Computed values

With r2SCAN, we obtain for ordered Sr0.25Ca0.75S [#166] a cell volume per atom of 24.2 Å³/atom. With mBEEF, we obtain for NaGdSe2 [#166] a cell volume per atom of 26.1 Å³/atom. With PET-MAD-S 1.6 (machine-learned potential), we obtain for BaZnMgTe3 [#63] a cell volume per atom of 31.0 Å³/atom. With r2SCAN, we obtain for LaHS2 [#11] (-3% uniaxial strain along [100]) a cell volume per atom of 22.2 Å³/atom.